compound  space group  theory  remark  result
BaSrLa4Ca2O10  I422  DFT (PBEsol)  -  hole mass (harmonic mean over directions) 3.558 m_e
K3ScCl6  R-3  DFT-LDA  -  hole mass (harmonic mean over directions) 1.192 m_e; shear modulus (Hill average) 5.68 GPa; Young's modulus (Hill average) 15.66 GPa; elastic constant C11 39.75 GPa; elastic constant C12 23.09 GPa
MgPbSSe  C2/m  DFT (PBEsol)  -  hole mass (harmonic mean over directions) 0.650 m_e; shear modulus (Hill average) 30.94 GPa; Young's modulus (Hill average) 79.60 GPa; Poisson's ratio (Hill average) 0.286; longitudinal speed of sound in a polycrystal 4.078 km/s; transverse speed of sound in a polycrystal 2.231 km/s
CaIn2O4  Fd-3m  LAK  doubtful  hole mass (harmonic mean over directions) 1.814 m_e
MgZn5Te6  P3m1  r²SCAN+D3(BJ)  -  hole mass (harmonic mean over directions) 0.308 m_e
AgCuAl2S4  I-4  DFT-LDA  -  hole mass (harmonic mean over directions) 0.786 m_e
Na2CdSnO4  I-4  DFT-LDA  doubtful  hole mass (harmonic mean over directions) 1.134 m_e
Mg2SnSiO6  R3  r2SCAN meta-GGA  doubtful  hole mass (harmonic mean over directions) 2.115 m_e
BePbN2  I-42d  HLE16  -  hole mass (harmonic mean over directions) 0.320 m_e
KAlSe2  R-3m  r2SCAN meta-GGA  -  hole mass (harmonic mean over directions) 0.570 m_e
Cu2GaBS4  I-4  DFT (PBEsol)  -  hole mass (harmonic mean over directions) 0.858 m_e; shear modulus (Hill average) 49.01 GPa; Young's modulus (Hill average) 127.2 GPa; elastic constant C11 147.2 GPa; elastic constant C12 81.60 GPa
Ca2Zn2Sb2O  P63/mmc  AM05+U  -  hole mass (harmonic mean over directions) 0.156 m_e
Sc2In2AlN5  R3m  EV93  doubtful  hole mass (harmonic mean over directions) 0.584 m_e
AcHgO6I  P312  DFT (PBEsol)  -  hole mass (harmonic mean over directions) 4.303 m_e; shear modulus (Hill average) 32.06 GPa; Young's modulus (Hill average) 87.65 GPa; elastic constant C11 177.8 GPa; elastic constant C12 124.0 GPa
CaHfIrAl  F-43m  r2SCAN meta-GGA  -  hole mass (harmonic mean over directions) 0.641 m_e
Rb2Na2HfTe4  C222  rev-vdW-DF2  -  hole mass (harmonic mean over directions) 0.833 m_e